Calculated properties

Compound	Functional	Unrelaxed work of separation W_sep [J/m2]	Equilibrium interlayer distance d_eq [Å]	WF of the contact [eV]	Change in vacuum level upon adsorption of the 2D material [eV]
NbS2/1L PtTe2 junction	r²SCAN+rVV10	0.406	3.08	6.28	-1.43
monolayer antimonene on NbS2	r²SCAN+rVV10	0.371	3.04	6.25	-1.34